Computed values

With DFT-r2SCAN, we obtain for Pr2O2BrCl [P4mm] an electron effective mass m* of 0.52 mₑ.

Calculations on RuMnVSi [F-43m] with DFT-r2SCAN yield an elastic tensor component C11 of 489 GPa, an elastic tensor component C12 of 173 GPa and an elastic tensor component C44 of 135 GPa.

Calculations on Mo3Ti [Immm] with DFT-r2SCAN yield a ⟨q_Bader⟩(Ti) of 1.19 e and a ⟨q_Bader⟩(Mo) of -0.40 e.

Calculations on C5H10N2O [Cc] with r2SCAN+rVV10 yield a number of electrons in occupied 2p states per C atom of 2.8, a centroid of the occupied C 2p PDOS (E_VBM = 0) of -5.06 eV, a number of electrons in occupied 1s states per H atom of 0.6, a centroid of the occupied H 1s PDOS (E_VBM = 0) of -5.74 eV, a number of electrons in occupied 2p states per O atom of 5.0 and a centroid of the occupied O 2p PDOS (E_VBM = 0) of -4.26 eV.

With DFT-r2SCAN, we obtain for Au12Ag3Pt [P4/mmm] a Bader volume averaged over Pt sites of 17.4 Å3, a Bader volume averaged over Ag sites of 15.1 Å3 and a Bader volume averaged over Au sites of 17.8 Å3.

Calculations on Ag2BaSb2 [P4/nmm] with r2SCAN+rVV10 yield a formation enthalpy of -0.58 eV atom⁻¹.

Calculations on Ga2Mg3Ba2 [C2/m] with DFT-r2SCAN yield a rigidity modulus of 18.5 GPa, an elastic modulus of 45.8 GPa, a Poisson ratio (ν) of 0.24, a ρ_calc of 3.88 g/cc, an inverse volume compressibility of 29.3 GPa and a universal elastic anisotropy index of 0.44.

With DFT-HSE06, we obtain for C9H12N2O2S [P2_1] a calculated band gap of 5.19 eV.

With DFT-HSE06, we obtain for Cr14VS20 [C2/m] a calculated band gap of 0.00 eV.

With r2SCAN+rVV10, we obtain for Mg3In2S6 [P3m1] an energy above the convex hull of 106 meV/atom, a cohesive energy of 3.84 eV atom⁻¹ and a ρ_calc of 3.25 g/cc.

Calculations on AuPd2Mg5 [Pbam] with DFT-r2SCAN yield a reflectance at a wavelength of 450 nm of 66 %, a reflectance at a wavelength of 550 nm of 74 %, a reflectance at a wavelength of 633 nm of 77 % and a reflectance at a wavelength of 650 nm of 78 %.

Calculations on PdY4S2 [Cmcm] with DFT-r2SCAN yield a shortest Y–S distance of 2.73 Å and a shortest Y–Pd distance of 2.84 Å.